When Pd8 Ti1 [I4/mmm] is calculated with r²SCAN, the mean density of states in a window of roughly ±0.4 eV centred on EF is 0.870 states/eV per atom.
We ran r²SCAN on a substitutional I impurity at the S site (site 4 of 10) in Hf2 Nb1 S10 Zr2 [P3m1] (1 in every 30 substituted) and found that its mean density of states in a window of roughly ±0.4 eV centred on EF is 0.280 states/eV per atom.
When neutral Ag on the Sc site (next to 4 Ag and 9 Sc) in Ag1 Ru1 Sc4 [P4/mmm] (24-site supercell) is calculated with r²SCAN, the mean density of states in a window of roughly ±0.4 eV centred on EF is 0.906 states/eV per atom.
When neutral Fe on the Pd site (site 2 of 4) in Fe2 Nb1 Pd9 [P4/mmm] (48-site supercell) is calculated with r²SCAN (remark: not the ground state), the mean density of states in a window of roughly ±0.4 eV centred on EF is 0.603 states/eV per atom, the DOS spin polarization near EF is -42.24 %, the net μ_spin per cell is 38.92 Bohr magnetons and the largest on-site spin moment is 3.550 Bohr magnetons.
When a substitutional Cl impurity at the B site in alpha-MoB2 (1 in every 16 substituted) is calculated with GGA-PBEsol, the mean density of states in a window of roughly ±0.4 eV centred on EF is 0.404 states/eV per atom.
We ran PBEsol+SOC on Ba1 Ge1 Pt1 Sr1 [R3m] and found that its mean density of states in a window of roughly ±0.4 eV centred on EF is 0.773 states/eV per atom.
We ran r²SCAN on a substitutional C impurity at the N site (site 5 of 6) in Mo7 N8 Ta1 [Cm] (1 in every 16 substituted) and found that its mean density of states in a window of roughly ±0.4 eV centred on EF is 0.401 states/eV per atom.
We ran HSE on Ni5 Pd2 Pt1 Si4 [Pm] and found that its mean density of states in a window of roughly ±0.4 eV centred on EF is 0.152 states/eV per atom.